Formula; System; Method; Remark; IR intensity per cell from the dynamic dipole normal to the surface [km/mol]
amorphous SiO2 surface carrying 4.1 × 10¹⁴ OH/cm²; "band of the symmetric C-H stretch of CH3 bonded to C (mixed with the symmetric C-H stretch of CH2 bonded to C and O; one mode per cell) at the reacting site after the step O-H* + SiMe3(OEt) → O-SiMe2(OEt)* + CH4, in-plane cell area of 1.5 nm²"; rev-vdW-DF2; "not checked against measurements; one small patch, and a learned potential made the glass; the product may have lower forms"; 0.0